At the r2SCAN+rVV10 level, Mo(CO)6 adsorbate on a free graphene layer (coverage 0.77 per nm², intact) shows a shortest nonbonded distance from adsorbate O to surface C of 3.23 Å.